First-principles data

Formula & Symmetry & System & Method & Remark & Net magnetic moment [μB per atom] \\
\hline
FePtNi6 & P4/mmm & +2.25% shear strain between [100] and [001] & r²SCAN & - & 1.0 \\
Li₂Fe₃TeO₈ & P6₃mc, #186 & at 1.5 GPa & GGA-PBEsol & - & 0.9 \\
MnAu & Pm-3m & +1% uniaxial strain along [001], other dimensions held & DFT-LDA & - & 0.0 \\
AgCuCoSn & F4̄3m, #216 & at 10 GPa & WC & doubtful & 0.0 \\